First-principles data

compound; space group; case; functional; remark; result
amorphous InGaZnO_x (In/Ga/Zn molar ratio 1/1/2); -; Ga atom (bonded to 4 O at 1.81 to 1.88 Å), defect-free quenched configuration #8; r2SCAN; "such values missed their lab check; a learned potential made the glass"; "C_Q (e²qQ/h) of ⁷¹Ga -12.4 MHz; quadrupolar asymmetry parameter η_Q 0.35"
the first transition state in the aqueous oxidation of the Si-C bond of Si(OSiH3)(OH)2-CH3 (a cluster model of a low-k organosilicate) by H2O2; -; "3 further explicit waters, etchant at 1 mol/L, multistep oxidation; at this point: Si-O forms and 2 H transfers"; ωB97M-V/SMD//B3LYP-D4; -; "WBI of the Si–C bond to the leaving group 0.75; IAO charge on the central Si atom 1.77 e; IAO charge on the leaving C -0.92 e; WBI(Si–O, forming) 0.41"
β-Si3N4(0001) with 6.0 OH and 6.0 NH per nm²; -; "etch step (*N)2Si(OH)2 + H2O(g) + H2O(g) → (*N)Si(OH)3 + *NH + H2O(g) (H2O breaking the Si-N back bond, with a second H2O as the proton's relay; once the site has reacted with 1 H2O; the site also has a dative bond to *NH2), 1.50 nm² cell"; RPBE//r2SCAN+rVV10; "not checked against measurements; the surface is metastable, as it has a lower form"; energy change on co-adsorbing the two unreacted molecules (negative means bound) -0.50 eV
elementary step Al(C2H5)Cl* → AlCl* + C2H5* over Al/Cu-terminated η2-CuAl(001) with lattice axes ordered b < c < a; -; -; optB88-vdW//rev-vdW-DF2; this method puts whole depositions too far uphill; Δ_rE for separately adsorbed species -0.02 eV
zincblende ZnS(110) surface with one H2S adsorbed per surface Zn atom and 1/3 of the molecules dissociated to SH + H; -; "band of the rock of SH2 bonded to Zn (mixed with the wag of SH2 bonded to Zn; the higher in wavenumber of 2 such; one mode per cell) at the reacting site before the step S-H* + HfCl4 → S-HfCl3* + HCl, simulation cell of 1.2 nm²"; PBEsol; "not checked against measurements; rough, from few k-points"; I_IR per cell (in-plane, x + y) 1.3 km/mol
rearranged form of bare C54-TiSi2(001), after adsorbing 15.3 Br per nm²; -; reaction Br(g) → Br(surface), cell area 1.57 nm²; r2SCAN+rVV10; "not checked against measurements; a lower structure may exist; a rebuilt layer, which a real surface needn't reach; r2SCAN+rVV10's magnetism here may be an artefact"; avg. reaction energy, zero to current coverage -2.79 eV
reaction Cu(P(CH3)3)(Cp)* → Cu(P(CH3)3)* + (Cp)* on Al/Cu-terminated θ-CuAl2(101); -; -; harmonic transition-state theory on RPBE//rev-vdW-DF2; "a bond is so stretched that an adsorbate may be little more than its pieces; the saddle has no imaginary mode on a rigid slab"; "base-10 logarithm of the forward reaction rate constant in s⁻¹ at 200 °C 11.3; base-10 logarithm of the forward reaction rate constant in s⁻¹ at 300 °C 11.5; base-10 logarithm of the forward reaction rate constant in s⁻¹ at 400 °C 11.6"
4-atom palladium nucleus on the clean RuAl(110) surface; -; most stable configuration found, no reaction with the surface; PBEsol; the same calculation in r2SCAN+rVV10 missed its lab check; "cluster binding energy per atom vs. separated adatoms on the surface (positive = bound) 0.15 eV; dissociation energy for loss of one atom as an isolated adatom 0.24 eV; per-atom energy with the bulk metal as zero 0.00 eV; per-atom atomisation energy of the adsorbed cluster into gas-phase atoms, leaving the clean slab 4.45 eV; ΔE of fission into supported clusters of size 2 and 2 0.44 eV"
Mo2C (dimolybdenum carbide); No. 60; vacancy-assisted cadmium migration, Mo-site substitution plus Mo vacancy, a < c < b cell convention; RPBE on r2SCAN geometries; not checked against measurements; solute–vacancy binding energy (positive = attractive) 0.61 eV
monoclinic hafnium dioxide; -; vacancy–lanthanum defect pair (V_O–La_Hf), lowest-energy configuration for each charge state; HSE06; not checked against measurements; "lowest principal elastic dipole moment at charge +1 and E_F = E_v (positive sign: defect expands the lattice) 6.6 eV; intermediate principal value of the force dipole tensor (elastic dipole, positive for dilation of the crystal) in the +1 charge state, E_F at the valence band top 13.3 eV; largest principal value of the elastic dipole tensor in charge state +1 with the Fermi level at the VBM (positive for lattice expansion) 17.1 eV"
Re adatom on a free-standing 1H-WS2 monolayer with a nearest-neighbour S divacancy in the top layer; -; initial adsorption site, atom arriving from below; r2SCAN+rVV10; this method missed its lab check; signed height from the midplane of the layer, positive above -1.45 angstrom
w-aluminum nitride; -; titanium–hafnium defect pair (Ti_Al–Hf_Al), charge 0, spin 1, about C1 symmetry, nucleus: N with 2 Al at 1.82 to 1.85 Å, 1 Hf at 2.02 Å and 1 Ti at 2.02 Å, 2.02 Å from the atom with the most spin; PBEsol on HSE06 geometries; -; "¹⁴N isotropic hyperfine coupling constant -1.89 MHz; ¹⁴N dipolar HFCC A_dip (A∥ = A_iso + 2A_dip) -0.84 MHz; N↑ − N↓ in the atom's Voronoi cell 0.090 electrons"
amorphous InGaZnO_x (In/Ga/Zn molar ratio 3/2/1); -; O atom (bonded to 1 Ga and 2 Zn at 1.82 to 1.93 Å), defect-free quenched configuration #4; r2SCAN; "such values missed their lab check; a learned potential made the glass"; "C_Q(¹⁷O) -3.85 MHz; quadrupolar asymmetry parameter η_Q 0.73"
beta-gallia; No. 12; lithium–calcium defect pair (Li_Ga–Ca_Ga), charge 0, spin 1/2, on the Ga site with 4 O at a mean 1.84 Å and the Ga site with 6 O at a mean 2.00 Å, about C1 symmetry, nucleus: Ga with 4 O at 1.79 to 2.00 Å, 2.77 Å from the atom with the most spin; HSE06; the isotropic part lacks core polarization; "isotropic hf interaction constant a of ⁶⁹Ga -27.3 MHz; Ga-69 dipolar hyperfine constant A_dip (A∥ = A_iso + 2A_dip) 1.43 MHz"
magnesium-doped zinc blende BeO, 4.17 at.% on the cation sublattice; -; 0 GPa, Be46Mg2O48 quasirandom supercell, single configuration; r2SCAN+rVV10; not checked against measurements; lattice constant a 3.824 angstrom
wurtzite GaN; P63mc; Cd on Ga's site next to Mn on Ga's site, charge +1, spin 1, about Cs symmetry, nucleus: Ga with 4 N at 1.92 to 2.02 Å, 3.19 Å from the atom with the most spin, mean of 2 alike; HSE06; the isotropic part lacks core polarization; "isotropic hf interaction constant a of ⁶⁹Ga 27.7 MHz; Ga-69 dipolar hyperfine constant A_dip (A∥ = A_iso + 2A_dip) 1.91 MHz"
an extra Mg atom in amorphous WSi2; -; relaxed from the largest voids, mean over sites; r2SCAN; "not checked against measurements; a learned potential made the glass"; E_sol vs. bulk Mg -0.01 eV
NbC; Fm-3m; Ir on Nb's site; optB86b-vdW on r2SCAN geometries; not checked against measurements; solution energy of Ir relative to bulk Ir and bulk Nb 4.12 eV
wurtzite beryllia; No. 186; platinum-on-beryllium substitution (Pt_Be); r2SCAN; the spin is unsure; "number of unpaired electrons in the +3 charge state 1; number of unpaired electrons in the +1 charge state 1; number of unpaired electrons in the -1 charge state 1; number of unpaired electrons in the -2 charge state 0.0; number of unpaired electrons in the -4 charge state 0.0; on-site magnetic moment of Pt in the +3 charge state, integrated over the PAW sphere 0.43 μ_B"
amorphous InGaZnO_x (In/Ga/Zn molar ratio 3/1/2); -; "O atom (of a hydroxyl; neighbours In at 2.25 Å (which has 5 O), In at 2.27 Å (5 O), In at 2.51 Å (7 O); H at 0.979 Å; 0.98 Å from the defect) at interstitial H (charge +1; as a hydroxyl; nearest metals Zn at 2.5 Å, In at 2.5 Å, In at 2.8 Å, In at 2.9 Å and Ga at 2.9 Å)"; r2SCAN ΔSCF; "a learned potential made the glass; without the cell's charged background, about 0.2 eV higher per unit of positive charge"; O 1s core-level shift (CLS) from the mean O binding energy in the pristine film 1.47 eV
zinc blende SiGe; -; vacancy–phosphorus defect pair (V_Ge–P_Si), chemically ordered alloy, total spin moment of 1 μ_B in the 0 charge state and 0 μ_B in the -1 charge state; DD-r2SCAN; "the same atoms are lower as another defect; a lower electronic state was found; such values missed their lab check"; "vertical optical emission energy, conduction band to defect, charge 0 before capture 0.27 eV; vertical excitation energy from the defect level to the CBM, initial charge state -1 0.88 eV; vertical emission energy for radiative hole capture at charge state -1 0.22 eV; Franck-Condon photoionization energy for hole release from charge 0 0.83 eV"
a-InGaZnO4 (6.9 OH/nm²); -; band of the symmetric C-H stretch of CH3 bonded to Sn (3 modes per cell) at the reacting site before the step O-SnMe3* + H2O → O-SnMe2(OH)* + CH4 (earlier: SnMe4 binds at O-H and loses Me as CH4), simulation cell of 1.2 nm²; rev-vdW-DF2; one small patch, and a learned potential made the glass; ⟨d⟩ of the stretching bonds 1.100 angstrom
otherwise H-terminated Si(001)-(2×1) with rebonded SB steps; -; reaction Cl* + H* → HCl(g) (recombinative desorption) at two neighbouring rebonded atoms at a step's foot (Si-Cl and Si-H), surface supercell of 4.73 nm²; r2SCAN+rVV10; not checked against measurements; reaction energy including product desorption 3.18 eV
bare Rh(111); -; reaction W(CO)6 → W(CO)5* + CO* (dissociative adsorption), 0.99 nm² cell; r2SCAN+rVV10; r2SCAN+rVV10's magnetism here may be an artefact; "ΔZPE_ads before reaction -0.06 eV; ΔZPE of reaction (separated reactants → product) -0.09 eV"